First-principles data

formula; symmetry; method; bulk elastic modulus [GPa]; experiment
CoF2; P42/mnm; r2SCAN; 120; bulk modulus = 102 GPa